DFT results

## bare W(110) slab, reaction Hf(OtBu)4 → C16H35HfO4* + H* (by C-H scission; Hf(OtBu)4 = tetrakis(tert-butoxo)hafnium) at a full inhibitor layer of butylphosphonic acid (bound by BuPO3H2 → PC4H10O3* + ½ H2; 5.4 per nm²), 1.48 nm² supercell, gas pressure 10 Pa
transition-state theory on rev-vdW-DF2//r2SCAN+rVV10 results
remark: not checked against measurements; a surface atom is drawn up, over an unknown barrier; from a constrained structure, not a true saddle; with estimated vibrations
log k (base 10, k in s⁻¹) for the surface reaction from the adsorbed state at 250 °C: -67.8

## dried amorphous SiO2, with strained, exposed Si and 1.4 free OH per nm², reaction BCl3 → BCl2* + Cl*, 1.45 nm² cell, gas at 10 Pa
transition-state theory on ωB97M-V//r2SCAN+rVV10 results
remark: r2SCAN+rVV10 missed its lab check on sticking probabilities; one patch of a glass that a learned potential made; the product can fall back, so it assumes a further step that takes 1 s; the slab has a lower form
base-10 logarithm of the per-site net rate in s⁻¹ at 150 °C, assuming no competing reactions: 3.1
base-10 logarithm of the per-site net rate in s⁻¹ at 250 °C, assuming no competing reactions: 2.6
base-10 logarithm of the per-site net rate in s⁻¹ at 350 °C, assuming no competing reactions: 2.1
base-10 logarithm of the per-site net rate in s⁻¹ at 450 °C, assuming no competing reactions: 0.8

## CH3CH2C adsorbed on the ScSi (010) face terminated by scandium and silicon (c axis shortest, b axis longest)
rev-vdW-DF2 results
remark: this method missed its lab check; the program warned about an electronic state
formation energy w.r.t. CH4(g) + H2(g): 2.54 eV

## InGaZnO4 (P2/m, no. 10), indium vacancy (VIn), Ga and Zn ordered in rows, charge -2, spin 1/2, on the In site with 6 O at a mean 2.19 Å, about Cs symmetry, nucleus: Ga with 5 O at 1.87 to 2.17 Å, 4.8 Å from the atom with the most spin, mean of 2 alike
DD-PBE0 on HSE06 geometries results
remark: the isotropic part lacks core polarization
gallium-69 contact hyperfine constant: -2.89 MHz
b(⁶⁹Ga) (axial hf term, A∥ = a + 2b): 0.21 MHz

## β-Si3N4 (P6_3/m, no. 176), V_N, isotropic average, 1×10²⁰ cm⁻³ defects in charge state +1 on 6h N sites, electron-phonon scattering excluded
HSE06 (partly with r2SCAN force constants) + T-matrix and Boltzmann transport results
remark: the same calculation in r2SCAN missed its lab check on dopants that give free carriers; the defect's scattering is probably a little low; this method makes the pure crystal's conductivity far too high; a lower structure may have been missed; this charge state may not be the stable one
κ_ph at 300 K for a 20 nm phonon-boundary scattering length: 18.7 W/(m K)
κ_ph at 300 K for a 100 nm phonon-boundary scattering length: 35.6 W/(m K)
κ_ph at 300 K for a 1000 nm phonon-boundary scattering length: 56.6 W/(m K)

## In-Ga-Zn oxide (amorphous, 1:4:1 metal atomic ratio), O atom (bonded to 1 In and 2 Ga; 2.95 Å from the defect) at interstitial H (charge -1; as H on metal; nearest metals Ga at 1.6 Å, Ga at 2.9 Å, Ga at 3.1 Å, In at 3.2 Å and In at 3.2 Å)
LAK on r2SCAN geometries results
remark: such values missed their lab check; a learned potential made the glass; usually not the lowest form at this charge; includes a lasting rearrangement of the glass
electric quadrupole coupling constant C_Q of the O-17 nucleus: 5.84 MHz

## gaseous TaCl2Br2⁻, triplet, anion of: dibromodichlorotantalum
B2GP-PLYP-D3(BJ)//ωB97X-D3(BJ) results
remark: the singlet is spin-contaminated, so the true gap is probably about twice this
ΔE_elec(singlet − triplet): 0.27 eV

## interstitial O in amorphous Ga-Zn oxide (Ga:Zn = 2:1), at a site where it rests at charge 0 as a peroxide ion, with O bonded to Ga at 1.90 Å, Zn at 2.15 Å, Zn at 2.31 Å, and O bonded to Zn at 2.01 Å, Zn at 2.04 Å
DD-PBE0 results
remark: a learned potential made the glass; not checked against measurements, and a related check on crystals missed; one site in one model
charge-state transition level (0/-2) under the CBM: 2.13 eV
charge-state transition level (0/-2) referenced to the VBM: 2.30 eV

## amorphous In-Ga-Zn oxide (In:Ga:Zn = 3:1:2), Zn atom (bonded to 4 O at 1.86 to 2.05 Å), defect-free, quenched sample 3
r²SCAN results
remark: such values missed their lab check; a learned potential made the glass
⁶⁷Zn quadrupole coupling constant (C_Q): -26.3 MHz
EFG asymmetry parameter η: 0.83

## wurtzite-structure Al0.83Sc0.17N with 12.5% of its cation sites occupied by Gd, stress-free, Al34Sc8Gd6N48 SQS supercell, one configuration
r²SCAN results
longitudinal wave velocity along the c axis at constant electric displacement: 8.08 km s⁻¹

## *CHCHCHCHCHCH + *O → *CHCHCHCHCHC + *OH on Rh(111)
rev-vdW-DF2 results
remark: not checked against measurements
reaction energy with each species adsorbed separately: 0.09 eV

## isolated slab with 6 metal-atom layers built from bulk P42/nmc ZrO2 in the (001) orientation, orientation given for a 3.6 × 3.6 × 5.2 Å bulk cell, each surface carrying 1 adsorbed NH3 per 26 Å²
LDA on r2SCAN+rVV10 geometries results
remark: not checked against measurements; the film left that phase as it relaxed, and what it became depends on the search
surface excess energy per unit area relative to the parent crystal and gaseous NH3 at 0 K, averaged over both sides: 0.655 J m⁻²
total energy referenced to the bulk monoclinic (P21/c) crystal and isolated NH3 molecules at T = 0 K: 230.8 meV per cation
average adsorption energy E_ads per NH3 molecule, referenced to the clean slab (negative if favourable): -1.628 eV

## ring-opening step cyclo[CH(O)CHCHCHCH]* -> CHCHCHCHCHO* on the Mo(110) surface
rev-vdW-DF2 results
C–C separation in the transition state of the bond undergoing scission: 1.94 Å
absolute value of the transition-state imaginary frequency, frozen slab: 373 1/cm
net QTAIM charge on the adsorbate in the transition state: -1.81 e
ΔE_ZPE‡ for the forward reaction: -0.10 eV

## a-HfAl2O5, one H2O molecule, energetically preferred site in one glass model, centered 0.94 Å from the nearest atom of the unperturbed network, closest approach H–O at 1.38 Å, guest at rest
r2SCAN+rVV10 results
remark: a learned potential made the glass; bonds of the glass change; for the intact gas, which may also react with the glass; counted from a lower form of the glass
q_Bader(molecule): -0.01 e
bond length (maximum over the molecule's bonds): 1.090 Å
maximum displacement d_max of any glass atom: 1.87 Å
strain energy E_strain of the host glass: 1.65 eV

## I⁻ formation from gas-phase MnI by electron attachment with loss of atomic Mn
B2GP-PLYP-D3(BJ)//ωB97X-D3(BJ) results
remark: not checked against measurements
thermochemical threshold at 0 K: -0.73 eV

## 75% Zr-substituted polar orthorhombic HfO2 (Pca21) with layer-by-layer dopant filling of adjacent cation planes normal to a, Zr24Hf8O64 supercell, cell shape and volume relaxed to zero stress
LDA results
remark: not checked against measurements
Hill-averaged bulk modulus: 228 GPa
VRH shear modulus: 113 GPa